Computed values

Within PET-MAD-S 1.6 (machine-learned potential), Pb3Zn2Te5 in R-3m is found to have an arithmetic mean of the Voigt and Reuss shear moduli of 14.27 GPa, a Hill-averaged Young's modulus of 38.68 GPa, an elastic stiffness coefficient c11 of 58.10 GPa, an elastic stiffness coefficient c12 of 41.25 GPa, an elastic stiffness coefficient c13 of 31.87 GPa and an elastic stiffness coefficient c33 of 74.86 GPa.